According to r2SCAN+U, La<sub>3</sub>Mn<sub>4</sub>AmO<sub>12</sub> [No. 6] has a site-projected magnetic moment of Am of -5.43 μB.
At the HSE06 level, rhenium dioxide (ReO<sub>2</sub>) [No. 60] shows a calculated energy band gap of 1.08 eV.
At the r²SCAN level, NaMg<sub>4</sub>Pd<sub>5</sub> [No. 123] shows a width of the hyperbolic region of 0.00 eV and a mean imaginary part of the interband dielectric function from 800 to 2500 nm of 33.
According to r2SCAN+rVV10, PrNdCl<sub>3</sub> [No. 12] has a hole effective mass along the b axis of 2.1 mₑ, a hole mass 8° off the a-axis of 2.3 mₑ and an effective mass of holes at 8° to the ab-plane normal of 9.4 mₑ.